DFT results

Formula; Functional; Result
arsenic dopant replacing silicon at site 1 of atomic plane 3 (coordinated by 4 Si) at the interface between silicon and amorphous Mo0.33Si0.67, sample 1; r²SCAN (our DFT code, on VASP's structure); "segregation energy E_seg from the bulk -0.46 eV; shift in the Schottky barrier for electrons -0.434 eV"
Al substituting for Si in atomic plane 2 of the interface between amorphous Ti0.50(Si,Ge)0.50 and Si0.5Ge0.5 (site 2, coordinated by 2 Ge and 2 Si, sample 3); r²SCAN; "volume expansion caused by the dopant -4.57 Å3; post-dopant-removal residual energy 0.0018 eV; abs(ΔV) remaining after removal of the dopant 0.69 Å3"